Q: What does HSE06 give for triclinic Ga2 Mg1 S1 Se1 Te2 (space group P1) (remark: doubtful: it includes the strain energy of another functional's geometry)?
A: The energy of mixing from MgGa2Se2Te2 and MgGa2S2Te2 in the P1 structure is 0.941 meV/atom.